Simulation summary

PbSi3O8 [P2/m] was studied in r2SCAN, where its Pb-site bond length averaged over the 6 nearest neighbours equals 2.116 Å.